Simulation summary

CO/monolayer WSe2, freestanding, non-dissociative adsorption, θ = 0.66 nm⁻² by r2SCAN+rVV10 => minimum nonbonded C(ads)···Se(surf) distance 3.60 Å, maximum change in C–O bond length upon adsorption 0.001 Å